DFT results

r2SCAN+D3(BJ) gives TiPtSe2Te2 (P3m1, no. 156) (+3% uniaxial strain along [1-100]) a mean transverse strain of -1.341 %.